First-principles data

1. LuTiSn intermetallic (No. 129): WC DOS near E$_{F}$ (about ±0.2 eV) 0.911 states/eV per atom
2. Sr2Zn3Al4Si (P-4m2): DFT (r2SCAN) DOS near E$_{F}$ (about ±0.2 eV) 0.287 states/eV per atom
3. Ti$_{2}$CoAl$_{3}$ intermetallic (No. 123): HISS DOS near E$_{F}$ (about ±0.2 eV) 0.377 states/eV per atom, VRH shear modulus G 110.0 GPa, Hill Young's modulus E$_{H}$ 262.6 GPa, elastic tensor component C$_{11}$ 298.1 GPa, elastic tensor component C$_{12}$ 59.02 GPa, elastic tensor component C$_{13}$ 90.33 GPa
4. ZnInCd3 (Cm), on the lattice of ZnInGa3: DFT (r2SCAN) DOS near E$_{F}$ (about ±0.2 eV) 0.386 states/eV per atom
5. cobalt zirconium germanide (Co$_{2}$ZrGe$_{2}$) (No. 139), (110)-plane biaxial strain: +1.6%: HSE03 DOS near E$_{F}$ (about ±0.2 eV) 0.368 states/eV per atom, strain energy E$_{s}$ 8.480 meV/atom, average in-plane normal stress (+ tensile, − compressive) 5.710 GPa
6. CoCuAl$_{2}$ intermetallic (No. 26): HISS (remark: doubtful) DOS near E$_{F}$ (about ±0.2 eV) 0.242 states/eV per atom
7. Au$_{3}$Sn intermetallic (No. 59): hybrid DFT (HSE06) DOS near E$_{F}$ (about ±0.2 eV) 0.224 states/eV per atom
8. magnesium lanthanum nickel phosphide (MgLaNi$_{2}$P$_{2}$) (No. 164): optB88-vdW DOS near E$_{F}$ (about ±0.2 eV) 0.496 states/eV per atom